Formula, Case, Functional, Remark, d_min(Al-Al) in the cluster [angstrom], Shortest bond length to surface S [angstrom], Σq_Bader over the cluster atoms [e], sum of the Hirshfeld spin moments of the cluster atoms [μB], "E_adh (vs. isolated cluster at its as-adsorbed geometry, positive if bound) [eV]"
a 3-atom Al cluster on monolayer 1T-SnS2, lowest flat-lying form, r2SCAN+rVV10, the flat form isn't level, 2.55, 2.29, 3.35, 0.0, 4.09